Computed values

## PdAl3 (Pnma), (100) surface, 13.4 Å film
DFT (r2SCAN) results
average distance from each atom to its closest neighbor: 2.499 Å
slab thickness between the outermost nuclei: 11.68 Å
shortest interatomic contact: 2.427 Å

## Ag4CdHgBr8 (Amm2)
hybrid DFT (HSE06) results
calculated energy band gap: 2.7 eV

## PtPd2Al (Fmmm, No. 69)
r2SCAN+rVV10 results
density of states N(E) averaged over approximately E_F ± 0.4 eV: 0.544 states/eV per atom

## MgNi (10-10) surface (P63/mmc, No. 194), 12.9-Å-thick slab
r2SCAN+rVV10 results
work function: 4.0 eV